First-principles data

Task: estimate the GGA-PBEsol result for the (100) surface of Ru4FeIr4 (I4/mmm) (8.0 Å film).
Answer: DOS near E_F (about ±0.2 eV) 1.312 states/eV per atom, spin polarization near E_F -3.50 % and largest atomic spin magnetic moment 2.322 Bohr magnetons

Task: estimate the HSEsol result for the (110) Ge1 La4 P2 surface (Cmcm, no. 63) (8.1 Å film).
Answer: DOS near E_F (about ±0.2 eV) 0.642 states/eV per atom

Q: What does vdW-DF2 give for La1 Ni4 Sn2 Y1 (P-6m2, no. 187)?
A: The DOS near E_F (about ±0.2 eV) is 0.716 states/eV per atom.

Q: What does GGA-PBEsol give for the (110) Mo1 Nb1 surface (Pm-3m, no. 221) (9.0 Å film)?
A: The DOS near E_F (about ±0.2 eV) is 0.870 states/eV per atom.

Q: What does HISS give for the (100) Ni5 Ru4 V4 surface (I4/m, no. 87) (9.2 Å film)?
A: The DOS near E_F (about ±0.2 eV) is 0.456 states/eV per atom.

Task: estimate the GGA-PBEsol result for the (001) surface of Nb2B3 (Cmcm) (9.3 Å film).
Answer: DOS near E_F (about ±0.2 eV) 0.300 states/eV per atom

Q: What does HSE give for the (101) Mo4 Si3 V1 surface (I4/mcm, no. 140) (6.4 Å film)?
A: The DOS near E_F (about ±0.2 eV) is 0.473 states/eV per atom.

Task: estimate the MVS result for the (101) Ag2 In2 Sn1 surface (P4/mbm, no. 127) (6.1 Å film) (remark: doubtful).
Answer: DOS near E_F (about ±0.2 eV) 0.343 states/eV per atom

Task: estimate the r2SCAN+rVV10 result for a sheet of MnS5F (P1) (1 layer).
Answer: DOS near E_F (about ±0.2 eV) 0.317 states/eV per atom, spin polarization near E_F 33.22 % and largest atomic spin magnetic moment 3.914 Bohr magnetons

Task: estimate the r2SCAN+SOC result for the (101) Ca4 P1 Sn1 surface (P4/mmm, no. 123) (4.1 Å film).
Answer: DOS near E_F (about ±0.2 eV) 0.652 states/eV per atom

Q: What does MS-B86bl give for the (0001) Ga2 Mn2 Si1 surface (P-3m1, no. 164) (14.9 Å film)?
A: The DOS near E_F (about ±0.2 eV) is 0.507 states/eV per atom, the spin polarization near E_F is -44.43 % and the largest atomic spin magnetic moment is 3.257 Bohr magnetons.

Q: What does vdW-DF3-opt2 give for a thin (0001)-oriented layer of Ru1 V2 (about 13 Å thick ({111} on the underlying cubic axes), with Cr for the outermost V)?
A: The DOS near E_F (about ±0.2 eV) is 0.844 states/eV per atom.

Q: What does r2SCAN+SOC give for the (110) B2 thorium monoselenide surface (10.2 Å film)?
A: The DOS near E_F (about ±0.2 eV) is 1.064 states/eV per atom.

Task: estimate the r2SCAN+SOC result for the (100) Ga1 Mg1 Ru1 surface (Amm2, no. 38) (14.7 Å film).
Answer: DOS near E_F (about ±0.2 eV) 0.410 states/eV per atom

Q: What does MS-PBEl give for the (010) As1 Pd2 Te1 surface (P21/c, no. 14) (16.1 Å film)?
A: The DOS near E_F (about ±0.2 eV) is 0.495 states/eV per atom.

Q: What does r²SCAN give for the (100) Ag2 La1 Pd5 surface (I4/mmm, no. 139) (6.2 Å film)?
A: The DOS near E_F (about ±0.2 eV) is 0.408 states/eV per atom.